Calculated properties

crystal & symmetry & system & theory & result \\
\hline
zinc-blende BeS & - & -1.5% (111) biaxial strain & GW (G₀W₀@r²SCAN) & computed direct gap E_g,dir 7.285 eV \\
LiAgAl₂Se₃Te & No. 1 & - & r2SCAN & V/N 25 Å³/atom \\
Ti₃Ir₂CuGa₂Al & No. 38 & - & PBEsol & Debye temperature (elastic) 421.3 K \\
Y4PNS2 & P2/m & - & r2SCAN & electron-phonon resistivity at 300 K 31 μΩ·cm \\